AgInBi [Imm2], (010) surface, 10.6 Å film | DFT (r2SCAN) (remark: doubtful: it includes the strain energy of another functional's geometry) | surface energy: 0.4 J/m²
CsLuS2 [P6_3/mmc, #194], (11-20) face, 9.9 Å thin film | DFT (LDA) (remark: doubtful: it includes the strain energy of another functional's geometry) | surface energy: 0.7 J/m²